Calculated properties

[r²SCAN+rVV10] In2Ga3As3S3 (space group Pmm2): rms displacement of In along the a axis at 298 K = 0.115 Å, √⟨u_b²⟩ of In at 298 K = 0.103 Å, In c-axis RMS displacement at 298 K = 0.125 Å, rms displacement of Ga along the a axis at 298 K = 0.100 Å, √⟨u_b²⟩ of Ga at 298 K = 0.105 Å, Ga c-axis RMS displacement at 298 K = 0.102 Å
[r²SCAN with HSE06 band edges] Mg₂O₄Si (space group Fd-3m, #227), Si on the Mg site (SiMg), in the growth that favours it most: defect formation energy E^f for a mid-gap Fermi level = 1.46 eV